We ran DFT (r2SCAN) on rhombohedral Al₄CdAs₄Se (R3m, rhombohedral) (600 K) and found that its 50% quantile of the κL-weighted phonon frequency distribution is 82 1/cm and its 90% quantile of the κL-weighted phonon frequency distribution is 128 1/cm. We ran DFT (r2SCAN) on trigonal magnesium ruthenium oxide (MgRu₂O₆) (P3̄1m, trigonal) (300 K) and found that its 50% quantile of the κL-weighted phonon frequency distribution is 84 1/cm and its 90% quantile of the κL-weighted phonon frequency distribution is 231 1/cm. We ran DFT (r2SCAN) on orthorhombic zinc manganese chromium sulfide (ZnMnCrS₄) (Imma, orthorhombic) (300 K) and found that its 50% quantile of the κL-weighted phonon frequency distribution is 52 1/cm and its 90% quantile of the κL-weighted phonon frequency distribution is 137 1/cm. We ran r2SCAN+U on monoclinic bismuth manganese tungsten oxide (BiMnWO₆) (Cc, monoclinic) (600 K) and found that its 50% quantile of the κL-weighted phonon frequency distribution is 48 1/cm and its 90% quantile of the κL-weighted phonon frequency distribution is 310 1/cm. When tetragonal zinc gold gallium telluride (Zn₂AuGaTe₄) (I4̄2m, tetragonal) (300 K) is calculated with r2SCAN+rVV10, the 50% quantile of the κL-weighted phonon frequency distribution is 25 1/cm and the 90% quantile of the κL-weighted phonon frequency distribution is 77 1/cm. When rhombohedral gallium vanadium fluoride (GaVF₆) (R3̄, rhombohedral) (600 K) is calculated with r2SCAN+U, the 50% quantile of the κL-weighted phonon frequency distribution is 81 1/cm and the 90% quantile of the κL-weighted phonon frequency distribution is 308 1/cm. We ran DFT (r2SCAN) on trigonal zinc platinum fluoride (ZnPtF₆) (P3̄1c, trigonal) (300 K) and found that its 50% quantile of the κL-weighted phonon frequency distribution is 51 1/cm and its 90% quantile of the κL-weighted phonon frequency distribution is 148 1/cm. When tetragonal magnesium gallium telluride (MgGa₂Te₄) (I4̄2m, tetragonal) (300 K) is calculated with r2SCAN+rVV10, the 50% quantile of the κL-weighted phonon frequency distribution is 38 1/cm and the 90% quantile of the κL-weighted phonon frequency distribution is 73 1/cm. We ran DFT (r2SCAN) on triclinic cerium hafnium oxide (CeHf₃O₈) (P1, triclinic) (600 K) and found that its 50% quantile of the κL-weighted phonon frequency distribution is 63 1/cm and its 90% quantile of the κL-weighted phonon frequency distribution is 329 1/cm. We ran DFT (r2SCAN) on AgPdRhO4 (Imma) (at 600 K) and found that its 50% quantile of the κL-weighted phonon frequency distribution is 131 1/cm and its 90% quantile of the κL-weighted phonon frequency distribution is 312 1/cm. We ran r2SCAN+rVV10 on rhombohedral cadmium aluminum bismuth telluride (CdAlBiTe) (R3m, rhombohedral) (600 K) and found that its 50% quantile of the κL-weighted phonon frequency distribution is 29 1/cm and its 90% quantile of the κL-weighted phonon frequency distribution is 66 1/cm. When orthorhombic Al₂SrSe₂S₂ (Cccm, orthorhombic) (300 K) is calculated with r2SCAN+rVV10, the 50% quantile of the κL-weighted phonon frequency distribution is 45 1/cm and the 90% quantile of the κL-weighted phonon frequency distribution is 158 1/cm.